Calculated properties

Formula & Space group & System & Functional & Result \\
\hline
Ho2 In1 Mn2 & C2/c & - & DFT (PBE) & lattice constant a 9.710 Å; lattice constant b 5.585 Å; lattice constant c 8.016 Å; β of the conventional cell 104.4 ° \\
Nb2 Re1 S8 W1 & Pmm2 & -3% (001) biaxial strain & r2SCAN+D3(BJ) & lattice constant a 3.128 Å; lattice constant b 11.86 Å; lattice constant c 5.646 Å; density 6.442 g/cm³; mean distance to the nearest neighbour 2.399 Å; shortest distance from W to its first shell of neighbours 2.393 Å \\
O8 Ti3 Zr1 & C2/m & at 3 GPa & DFT (LDA) & lattice constant a 9.139 Å; lattice constant b 6.004 Å; lattice constant c 4.612 Å; density 4.762 g/cm³; mean distance to the nearest neighbour 1.941 Å; shortest distance from O to its first shell of neighbours 1.916 Å \\
As1 Ga4 P3 & P-43m & - & DFT (PBE) & lattice constant a 5.563 Å; density 4.308 g/cm³; mean distance to the nearest neighbour 2.402 Å \\
Mo1 N2 Nb1 & P-6m2 & at 5 GPa & DFT (PBEsol) & lattice constant a 2.880 Å; lattice constant c 11.19 Å; density 8.967 g/cm³; mean distance to the nearest neighbour 2.165 Å; shortest distance from N to its first shell of neighbours 2.148 Å; longest distance from N to its first shell of neighbours 2.198 Å \\
TaNbO5 & P21/m & - & DFT (PBE) & lattice constant a 3.869 Å; lattice constant b 7.763 Å; lattice constant c 6.840 Å; density 5.949 g/cm³; mean distance to the nearest neighbour 1.936 Å; β of the conventional cell 105.9 ° \\
Al3 Cu1 In2 O8 & Cm & +1.6% (001) biaxial strain & DFT (PBE) & lattice constant a 17.38 Å; lattice constant b 3.322 Å; lattice constant c 5.652 Å; density 5.139 g/cm³; mean distance to the nearest neighbour 1.913 Å; shortest distance from In to its first shell of neighbours 2.132 Å \\
Co3Ni5B4 & Amm2 & - & DFT (PBE) & lattice constant a 4.236 Å; lattice constant b 7.030 Å; lattice constant c 7.036 Å; density 8.139 g/cm³; mean distance to the nearest neighbour 2.074 Å; shortest distance from Ni to its first shell of neighbours 2.113 Å \\
Ti4NbN5 & I4/m & +1.5% biaxial strain in the (001) plane & DFT (r2SCAN) & lattice constant a 6.862 Å; lattice constant c 4.252 Å; density 5.878 g/cm³; mean distance to the nearest neighbour 2.126 Å; shortest distance from Ti to its first shell of neighbours 2.126 Å; longest distance from Ti to its first shell of neighbours 2.218 Å \\
Ge1 O4 Si1 & P21 & -3.6% (100) biaxial strain & DFT (PBE) & lattice constant a 5.099 Å; lattice constant b 4.916 Å; lattice constant c 6.878 Å; density 3.173 g/cm³ \\
Cd4 Hg2 Se1 Te5 & P3m1 & +2.4% (0001) biaxial strain & DFT (PBEsol) & lattice constant a 4.663 Å; lattice constant c 21.82 Å; density 6.336 g/cm³; mean distance to the nearest neighbour 2.792 Å; shortest distance from Se to its first shell of neighbours 2.681 Å; longest distance from Se to its first shell of neighbours 2.763 Å \\
La3 Rh2 & R-3 & - & DFT (r2SCAN) & lattice constant a 8.974 Å; lattice constant c 17.07 Å; density 7.815 g/cm³; mean distance to the nearest neighbour 2.925 Å \\